Calculated properties

compound & system & method & remark & transition-state destabilization relative to the clean surface, both energies referenced to the gas (positive = less stable) [eV] \\
\hline
surface reaction HCHO(ads) → HCO(ads) + H(ads) on Cp-covered Ru(0001) (1.9 Cp nm⁻²) & slab cell with a surface area of 1.59 nm² & optB88-vdW//rev-vdW-DF2 & the same calculation in rev-vdW-DF2 missed its lab check on clean surfaces' barriers; a reactant or product has no intact minimum; the clean surface's cell may differ in width & -0.03 \\
reaction MoH2Cp2* → MoH2(Cp)* + (Cp)* on Mo(110) precovered with 10.3 CO per nm² & slab cell with a surface area of 1.75 nm² & r2SCAN+rVV10//rev-vdW-DF2 & the same calculation in rev-vdW-DF2 missed its lab check on clean surfaces' barriers; the saddle has no imaginary mode on a rigid slab & 2.42 \\